Calculated properties

According to r2SCAN, V5WAl2 (space group Pbam) has a W atomic magnetic moment μ(W) of -0.06 μB.
According to r²SCAN+rVV10, C18H28CoN6O12 (space group P-1) has a Co atomic magnetic moment μ(Co) of 2.59 μB.
According to r²SCAN+rVV10, Ca3AuSb2 (space group Pnma) has an Au atomic magnetic moment μ(Au) of 0.03 μB.
At the r2SCAN level, LiEuMo2O8 (space group P2/c) shows a Eu atomic magnetic moment μ(Eu) of 5.92 μB.
According to r2SCAN, CoPd2Cu (space group P4/mmm) has a Co atomic magnetic moment μ(Co) of 2.23 μB and a Pd atomic magnetic moment μ(Pd) of 0.25 μB.
According to r2SCAN, Sc3NbCo4 (space group I4/mmm) has a Nb atomic magnetic moment μ(Nb) of -0.31 μB and a Co atomic magnetic moment μ(Co) of 1.27 μB.
At the r2SCAN level, CsHgPd2F8 (space group P-1) shows a Pd atomic magnetic moment μ(Pd) of 0.30 μB.
According to r2SCAN, RaYbAgS3 (space group C2/m) has an Ag atomic magnetic moment μ(Ag) of 0.07 μB and an Yb atomic magnetic moment μ(Yb) of 0.64 μB.
At the r²SCAN+rVV10 level, Ba6GaSb2 (space group P-62m) shows a Ga atomic magnetic moment μ(Ga) of -0.11 μB.
At the r²SCAN+U+rVV10 level, NiMn5Cl12 (space group C2/m) shows a Ni atomic magnetic moment μ(Ni) of -1.69 μB.
According to r2SCAN, V6NiSi (space group Pm-3) has a V atomic magnetic moment μ(V) of 0.30 μB and a Ni atomic magnetic moment μ(Ni) of 0.37 μB.
According to r²SCAN+U, Rb2InNpBr6 (space group P21/c) has a Np atomic magnetic moment μ(Np) of 3.77 μB.